r²SCAN gives W2MnB2 (Immm) a heat of formation of -0.4 eV atom⁻¹.